Computed values

LAK on r²SCAN geometries run on amorphous InGaZnO4 of low density (5.24 g/cm³), O atom (bonded to 1 In and 2 Ga; 3.73 Å from the defect) at an O vacancy (charge 0; the missing O was bonded to 1 In, 1 Ga and 2 Zn; nearest metals Ga at 1.5 Å, In at 1.9 Å, Zn at 2.4 Å, Zn at 2.5 Å and Zn at 3.6 Å) (remark: such values missed their lab check; a learned potential made the glass) finished: quadrupole coupling C_Q of ¹⁷O = 3.11 MHz